Simulation summary

Task: estimate the DFT (r2SCAN) result for YSc3Ni2 (space group Pmc2_1, no. 26).
Answer: Im ε_inter at ħω = 0.5 eV 58, Im ε_inter at ħω = 0.75 eV 38, Im ε_inter at ħω = 1 eV 27, Im ε_inter at ħω = 1.25 eV 24, Im ε_inter at ħω = 1.5 eV 22 and Im ε_inter at ħω = 2 eV 17